DFT results

* the gas-phase dissociative ionization e⁻ + 4-MeOC6H4NH2 → C7H8NO⁺ (SMILES COc1ccc([NH])cc1) + H + 2 e⁻, parent molecule: 4-methoxyaniline: PBE0-D3(BJ)//ωB97X-D3(BJ) thermochemical onset at 0 K 10.76 eV
* RuCl2(CO)3 adsorbed on the Ru (0001) facet: rev-vdW-DF2 (remark: this method missed its lab check; some starts fell apart, so it may be short-lived) adsorbate binding energy (negative = attractive) -4.84 eV, E_form (ref. Ru(s), CH4(g), H2O(g), HCl(g), H2(g)) 1.19 eV
* nitrided Si(110)/SiO2 stack, Si atom (bonded to 4 Si at 2.31 to 2.41 Å; 0.9 Å into the Si from the interface) in a stack: PBEsol ΔSCF on HSE06 geometries (remark: atoms' shifts narrowly missed their lab check; one small model of the interface; the frozen core made Si's shifts 12% too large in test molecules) silicon 2p binding energy minus its average over the interior of the Si layer -0.18 eV, Si 2p XPS shift (initial-state part, referenced to the average peak position inside the Si) -0.33 eV, Si 2p binding-energy shift due to final-state effects (reference: average line inside the silicon) 0.15 eV
* pristine (100) surface of TiN, reaction [C4H7O]* + RuCp2 → C5H5* + [C4H7O]Ru(C5H5)* (RuCp2 = bis(cyclopentadienyl)ruthenium) at a full inhibitor layer of butanal (bound by butanal → C4H7O* + ½ H2; 5.6 per nm²), less one molecule per cell,, cell footprint 1.78 nm²: rev-vdW-DF2//r2SCAN+rVV10 (remark: not checked against measurements; from a constrained structure, not a true saddle; the constraint may raise the top) ETS relative to the separated reactants 3.18 eV, activation barrier relative to the adsorbed state 3.66 eV